According to PBEsol, InFe6Si (P4/mmm) has a transverse elastic wave velocity in the polycrystal of 2.837 km/s and an elastic Debye temperature θD of 417.1 K.
At the HSE06 level, RuSn2 (I4/mcm) (-1.6% biaxial strain in the (100) plane) (remark: without LO-TO splitting) shows a highest phonon wavenumber at q = 0 (without LO–TO splitting) of 253 cm^-1.
At the vdW-DF-C09 level, TaNi2Ga (P4/mmm) shows an E_form of -0.32 eV atom⁻¹.
According to HSE06, chalcopyrite AlAgS2 (external pressure of 1.5 GPa) has a computed Eg^dir of 2.919 eV. As measured, AlAgS2 (chalcopyrite, I-42d) at ambient pressure has a band gap of 3.13 eV.
According to RS-DDH+SOC, Ti2Ba3O7 (Fmm2) has a computed Eg^dir of 4.377 eV.
At the r²SCAN level, SrRbSbCl6 (P312) (remark: doubtful) shows a hole effective mass (harmonic mean over directions) of 4.128 m₀.
According to r²SCAN, HfAu2Cs2Se3S (P1) has a density of 6.695 g/cc, a mean NN distance of 2.752 Å, a lattice parameter along the a axis of 6.171 Å, a b-axis lattice constant of 6.182 Å, a cell length c of 7.832 Å and an average Au-site bond length (4 nearest neighbors) of 2.644 Å.
According to HSE06, CdKSb (P6_3/mmc) has a V/N of 35.2 Å³/atom.
According to HSE06, RhAu2CsCl6 (R-3) (external pressure of 6 GPa) has a computed band-gap energy of 2.75 eV.
According to PBEsol, Al3Ga2Sb5 (Imm2) has a V/N of 29.0 Å³/atom.
According to r²SCAN, Pb3ZnS3Se (P3m1) has a V/N of 30.9 Å³/atom.
At the r²SCAN+D3(BJ) level, La2AgC3O9F (P-6m2) (remark: doubtful) shows a hole effective mass (harmonic mean over directions) of 1.991 m₀.
At the r²SCAN level, Ga4NAs3 (Pmm2) (remark: without LO-TO splitting) shows a highest phonon wavenumber at q = 0 (without LO–TO splitting) of 545 cm^-1.
According to PBEsol, Al3CuP2Se2 (P-4m2) has a c13 of 63.34 GPa, a c33 of 110.1 GPa, a c44 of 45.36 GPa, a polycrystalline Poisson's ratio ν (Hill average) of 0.305, a longitudinal sound speed in the polycrystalline material of 5.916 km/s and a transverse elastic wave velocity in the polycrystal of 3.131 km/s.
At the PET-OMat-S (machine-learned potential) level, Sc3Si (P6_3/mmc) shows an E_form of -0.40 eV atom⁻¹.
At the LDA level, Ge2As2Te5 (P-3m1) (-0.75% strain applied along the [11-20] axis) shows a strain-induced change in total energy of 0.389 meV atom⁻¹ and a uniaxial stress σ (positive in tension) of -0.637 GPa.